First-principles data

TaTiMn4Al2 in P4/mmm / SevenNet-0 (machine-learned potential) / mixing enthalpy with respect to Fm-3m TiMn2Al and Fm-3m TaMn2Al: -17.28 meV per atom